{"compound": "Mn2Ir2Co2GaSi", "space_group": "P-4m2", "system": "Al incorporated on the Ga sublattice (Al_Ga), substitution level 1/4", "method": "r2SCAN+rVV10", "average DOS within approximately ±0.4 eV of the Fermi level [states/eV per atom]": 0.372, "spin polarization near EF [%]": 61.83, "total spin moment ms of the cell [Bohr magnetons]": 36.41, "largest atomic spin magnetic moment [Bohr magnetons]": 3.480}
{"compound": "VRuCoGa", "space_group": "P4mm", "system": "neutral Ru vacancy, 32-atom cell", "method": "r2SCAN", "average DOS within approximately ±0.4 eV of the Fermi level [states/eV per atom]": 0.545, "spin polarization near EF [%]": 57.85, "total spin moment ms of the cell [Bohr magnetons]": 9.177, "largest atomic spin magnetic moment [Bohr magnetons]": 1.156}
{"compound": "WMo2SnS8", "space_group": "P3m1", "method": "rVV10", "average DOS within approximately ±0.4 eV of the Fermi level [states/eV per atom]": 0.088}
{"compound": "TiWCoPt", "space_group": "Pmmm", "system": "neutral Co vacancy, 32-atom cell", "method": "PBEsol", "average DOS within approximately ±0.4 eV of the Fermi level [states/eV per atom]": 0.914}
{"compound": "Nb12BiSb3", "space_group": "Fm-3", "method": "MS2", "average DOS within approximately ±0.4 eV of the Fermi level [states/eV per atom]": 0.674}
{"compound": "Mg3Sc4Ru", "space_group": "P4/mmm", "method": "PBEsol", "average DOS within approximately ±0.4 eV of the Fermi level [states/eV per atom]": 0.862}
{"compound": "CaIr2In7", "space_group": "I4/mmm", "system": "neutral In vacancy (12-fold site), 30-atom cell", "method": "r2SCAN+rVV10", "average DOS within approximately ±0.4 eV of the Fermi level [states/eV per atom]": 0.503}
{"compound": "ZrTi3Au4", "space_group": "P4mm", "system": "Nb incorporated on the Zr sublattice (Nb_Zr), substitution level 1/4", "method": "PBEsol", "average DOS within approximately ±0.4 eV of the Fermi level [states/eV per atom]": 0.594}
{"compound": "Hf2AlN MAX phase", "system": "neutral N self-interstitial (N_i), simulation box of 32 atoms", "method": "HSE12", "average DOS within approximately ±0.4 eV of the Fermi level [states/eV per atom]": 0.267}
{"compound": "YScB4", "space_group": "P6/mmm", "system": "neutral Y vacancy, 24-atom cell", "method": "rev-vdW-DF2", "average DOS within approximately ±0.4 eV of the Fermi level [states/eV per atom]": 0.287}
{"compound": "Y3Co3In", "space_group": "Cmcm", "system": "Cd incorporated on the In sublattice (Cd_In), substitution level 1/6", "method": "r2SCAN", "average DOS within approximately ±0.4 eV of the Fermi level [states/eV per atom]": 0.841, "spin polarization near EF [%]": -26.57, "total spin moment ms of the cell [Bohr magnetons]": 12.86, "largest atomic spin magnetic moment [Bohr magnetons]": 1.312}
{"compound": "Ta2Si", "space_group": "Pnma", "system": "neutral Si-on-Ta antisite (9-fold site), 24-atom cell", "method": "OFR2", "average DOS within approximately ±0.4 eV of the Fermi level [states/eV per atom]": 0.370}
{"compound": "La4Ni3Pb4", "space_group": "R3", "system": "K substituting for La (7-fold site), 1 in 12", "method": "r2SCAN", "average DOS within approximately ±0.4 eV of the Fermi level [states/eV per atom]": 0.636}
{"compound": "Nb4W2Mo3", "space_group": "P-3m1", "system": "Sc substituting for Nb (14-fold site), 1 in 16", "method": "BLYP", "remark": "doubtful: the average over energy may be far from the value at the Fermi level itself, and can even change the other way", "average DOS within approximately ±0.4 eV of the Fermi level [states/eV per atom]": 0.657}
{"compound": "Mg5AgIn4", "space_group": "P4/mmm", "method": "PBEsol", "remark": "doubtful", "average DOS within approximately ±0.4 eV of the Fermi level [states/eV per atom]": 0.345}
{"compound": "Nb4AlC3 MAX phase", "system": "Mo incorporated on the Nb sublattice (Mo_Nb) (3-fold site), dopant: Mo, 12.5%", "method": "SOGGA", "average DOS within approximately ±0.4 eV of the Fermi level [states/eV per atom]": 0.362}
{"compound": "HfNb2WN4", "space_group": "P-6m2", "system": "neutral vacancy on the W sublattice (V_W), simulation box of 32 atoms", "method": "PBEsol", "average DOS within approximately ±0.4 eV of the Fermi level [states/eV per atom]": 0.302}
{"compound": "FeGa5", "space_group": "I4/mcm", "method": "PBEsol", "average DOS within approximately ±0.4 eV of the Fermi level [states/eV per atom]": 0.599, "spin polarization near EF [%]": -23.15, "largest atomic spin magnetic moment [Bohr magnetons]": 0.648}
{"compound": "TaPt3Se8", "space_group": "P-3m1", "system": "S incorporated on the Se sublattice (S_Se) (site 2 of 4), substitution level 1/24", "method": "optB88-vdW", "average DOS within approximately ±0.4 eV of the Fermi level [states/eV per atom]": 0.251}
{"compound": "Co2Pt2Ni3", "space_group": "R3m", "system": "Ag incorporated on the Ni sublattice (Ag_Ni) (site 2 of 3), dopant: Ag, 16.7%", "method": "r2SCAN+rVV10", "average DOS within approximately ±0.4 eV of the Fermi level [states/eV per atom]": 0.973, "spin polarization near EF [%]": -68.43, "total spin moment ms of the cell [Bohr magnetons]": 12.76, "largest atomic spin magnetic moment [Bohr magnetons]": 2.100}
{"compound": "Hf3Si2", "space_group": "P4/mbm", "system": "Rh incorporated on the Si sublattice (Rh_Si), substitution level 1/12", "method": "PBEsol", "average DOS within approximately ±0.4 eV of the Fermi level [states/eV per atom]": 0.704}
{"compound": "1T-VS2", "system": "In incorporated on the vanadium sublattice (In_V), substitution level 1/9", "method": "rVV10", "average DOS within approximately ±0.4 eV of the Fermi level [states/eV per atom]": 0.649, "total spin moment ms of the cell [Bohr magnetons]": 0.000, "largest atomic spin magnetic moment [Bohr magnetons]": 0.000}
{"compound": "Hf2ZrNi4Si4", "space_group": "Immm", "method": "r2SCAN+rVV10", "average DOS within approximately ±0.4 eV of the Fermi level [states/eV per atom]": 0.341}
{"compound": "Sc8PdCu2", "space_group": "C2/m", "system": "Ag incorporated on the Cu sublattice (Ag_Cu), dopant: Ag, 12.5%", "method": "r2SCAN", "average DOS within approximately ±0.4 eV of the Fermi level [states/eV per atom]": 0.867}